DFT results

## BAl2As3 (P3m1)
r²SCAN-L results
volume: 20 Å³ per atom

## RbHgScF$_6$ (P312, #149)
WC results
remark: doubtful: it includes the strain energy of another functional's geometry
formation energy from the elements: -2.8 eV/atom